DFT results

[HSE] B2BaPt8Sr [P6/mmm, #191]: mean density of states in a window of roughly ±0.4 eV centred on EF = 0.345 states/eV per atom
[GAM] Ba2Cu4Zn5 [C2/m, #12]: mean density of states in a window of roughly ±0.4 eV centred on EF = 0.468 states/eV per atom
[HSE] OZr2 [P312, #149]: mean density of states in a window of roughly ±0.4 eV centred on EF = 0.312 states/eV per atom
[HSE06+D3(BJ)] HfPd2Te6 [P-3m1, #164]: mean density of states in a window of roughly ±0.4 eV centred on EF = 0.363 states/eV per atom
[r²SCAN] BaCu4P2 [C2/m, #12], As_P, on 1 of 10 sublattice sites: mean density of states in a window of roughly ±0.4 eV centred on EF = 0.343 states/eV per atom
[BLYP] Ba2Ir3O9 [I23], Sr substituting for Ba, 1 in 4: mean density of states in a window of roughly ±0.4 eV centred on EF = 0.562 states/eV per atom
[r²SCAN+SOC] BiPd12Sn3 [P4/mmm, #123]: mean density of states in a window of roughly ±0.4 eV centred on EF = 0.298 states/eV per atom
[HSE] Nb2Ni3Rh3 [Pmmm, #47]: mean density of states in a window of roughly ±0.4 eV centred on EF = 0.403 states/eV per atom